crystal  symmetry  system  theory  electron affinity (EA) [eV]
CuMg2AlSe4  I-42m  (110) surface, ending in CuAlSe2 over Mg2Se2, from the bulk band edges  DFT-HSE06  3.62
InPSZn(11-20) surface  R3m  outermost layer InPSZn, subsurface InPSZn, from the bulk band edges  DFT-r2SCAN  4.18
CoCr2Se4  C2/m  (20-1) surface, ending in Se over Cr, from the bulk band edges  DFT-r2SCAN  4.99
GaSe<sub>8</sub>Ti<sub>2</sub>V<sub>2</sub>(011) surface  Imm2  outermost layer Ti, subsurface 3 Se, from the bulk band edges  DFT-r2SCAN  3.88